crystal; symmetry; theory; result
LuNiPb; P-62m; r2SCAN meta-GGA; "avg. Bader vol. (Lu) 15.3 Å3; avg. Bader vol. (Ni) 18.3 Å3; avg. Bader vol. (Pb) 25.7 Å3"
Zr6CuAl2; P-62m; r2SCAN meta-GGA; bulk resistivity times mean free path along the axis where the product is largest 26.1 ×10⁻¹⁶ Ω m²
Cs2ThI4Br2; C2/m; r2SCAN+rVV10; "energy above the convex hull 5 meV atom⁻¹; E_coh 3.64 eV per atom; density 4.89 g/cc; ΔE_f with SOC -1.773 eV per atom"
Fr₄AmO₅; C2, #5; r2SCAN meta-GGA; "avg. Bader vol. (Fr) 38.8 Å3; avg. Bader vol. (Am) 16.9 Å3; avg. Bader vol. (O) 17.4 Å3"